We ran r²SCAN on Re2OsRh2Al4 in I4/mmm, No. 139 and found that its shear modulus is 136 GPa and its Young's modulus is 343 GPa.
When V2Cl5F in Fdd2, No. 43 is calculated with r²SCAN, the lead of parallel spins over the best other order is -4 meV per magnetic atom.
When double perovskite Sr2CrOsO6 in R-3, No. 148 is calculated with r²SCAN+U, the volume is 11.9 Å³/atom.
We ran r²SCAN on TcP2O7 in Pa-3, No. 205 and found that its formation energy is -2.09 eV/atom.
We ran r²SCAN+rVV10 on LiB in P63/mmc, No. 194 and found that its density is 1.37 g/cm³, its energy above competing phases is 24 meV/atom, its cohesive energy is 4.17 eV/atom and its states at Fermi level is 0.17 per eV per atom.
We ran r²SCAN on RbHfTe3 in P63/mmc, No. 194 and found that its magnetic moment is 0.00 μB/atom.
When K2RuO4 in Pnma is calculated with r²SCAN, the density is 3.22 g/cm³, the energy above competing phases is 33 meV/atom and the cohesive energy is 4.24 eV/atom.
When Cs12S5F2 in C2/m, No. 12 is calculated with PBE, the formation energy is -1.31 eV/atom.
When LiBe4AlN4 in C2/c, No. 15 is calculated with HSE06, the theoretical least direct gap is 5.80 eV.
When Fe3Rh4Sb in P4/mmm, No. 123 is calculated with r²SCAN, the largest atomic moment is 3.46 μB, the magnetisation is 0.00 T, the size of the spin polarisation at Fermi level is 0.0 % and the lead of parallel spins over the best other order is -5 meV per magnetic atom.
We ran r²SCAN+rVV10 on SrClF in R-3m, No. 166 and found that its density is 3.40 g/cm³, its energy above competing phases is 154 meV/atom and its cohesive energy is 4.91 eV/atom.
We ran PBEsol on Tl4InTe3 in P1, No. 1 and found that its density is 9.00 g/cm³ and its states at Fermi level is 0.12 per eV per atom.
We ran PBE on Sr2MnTaO6 in I4/m, No. 87 and found that its largest atomic moment is 3.11 μB, its magnetisation is 0.00 T and its lead of parallel spins over the best other order is -14 meV per magnetic atom.
When RbMgSb in P4/nmm, No. 129 is calculated with r²SCAN, the volume is 34.2 Å³/atom.
We ran PBE on Li7SbS2 in Immm, No. 71 and found that its magnetic moment is 0.00 μB/atom.
We ran r²SCAN on KAgIrF7 in C2/c, No. 15 and found that its largest altermagnetic splitting is 0.35 eV, its mean altermagnetic splitting is 0.052 eV and its lead of the best altermagnetic order over the best other is 5.1 meV per magnetic atom.
When Sr2NiMnO6 in P-3m1, No. 164 is calculated with r²SCAN, the magnetic moment is 0.00 μB/atom.
When P4S3Br2 in P21/m is calculated with r²SCAN+D4, the lattice energy is 107.4 kJ/mol.
When Sr2Fe3As4 in P2/c, No. 13 is calculated with r²SCAN, the formation energy is -0.65 eV/atom.
When Cs2NiAs2 in Ibam, No. 72 is calculated with r²SCAN, the volume is 34.7 Å³/atom.
We ran r²SCAN on La4AsP2 in Cmc21, No. 36 and found that its volume is 29.8 Å³/atom.
We ran a test of r²SCAN+U's magnetic order (no splitting calculated) on rock salt CoO in Fm-3m, No. 225 and found that its mean altermagnetic splitting in HSE06 is 0.000 eV.
When Co3Fe6Ga3O16 in R3m, No. 160 is calculated with r²SCAN+U, the theoretical least direct gap is 0.52 eV.
When Cs2Tc(PO4)2 in P-3 is calculated with r²SCAN, the volume is 17.2 Å³/atom.
We ran r²SCAN on Y2Re2Si2B in I4/mmm, No. 139 and found that its density is 8.22 g/cm³, its energy above competing phases is 115 meV/atom and its cohesive energy is 6.11 eV/atom.
We ran r²SCAN on Li3Ru5Si2 in R-3m, No. 166 and found that its volume is 12.0 Å³/atom.
We ran evGW0 on KLiBeF4 in P63 and found that its theoretical band gap is 12.73 eV.
When FeCo7 in Fm-3m, No. 225 is calculated with r²SCAN, the formation energy is -0.01 eV/atom.
When Ba2GaTaO6 in Fm-3m, No. 225 is calculated with PBE, the formation energy is -2.71 eV/atom.
We ran r²SCAN+U on Tl2Mn(H2P2O7)2·2H2O in P-1 and found that its density is 3.72 g/cm³ and its energy above competing phases is 0 meV/atom.
When RbGeF3 in R3c, No. 161 is calculated with PBEsol, the density is 3.61 g/cm³.
When NaMoF4 in P21/c is calculated with r²SCAN, the theoretical least direct gap is 2.62 eV.